DFT results

formula; system; theory; remark; saddle-point energy relative to the isolated reactants [eV]; Ea from the adsorbed state [eV]
amorphous HfO2 film surface with an areal OH density of 6.7/nm²; "reaction O-[C6H12BO2]* + Hf(NMe2)4 → O-Hf(NMe2)3* + [C6H12BO2]NMe2 (Hf(NMe2)4 = tetrakis(dimethylamido)hafnium) at a full inhibitor layer of pinacolborane (bound by HBpin + H* → BC6H12O2* + H2; 3.3 per nm²), 1.19 nm² cell"; rev-vdW-DF2//r2SCAN+rVV10; "not checked against measurements; from a constrained structure, not a true saddle; one patch of a glass that a learned potential made"; 6.32; 6.92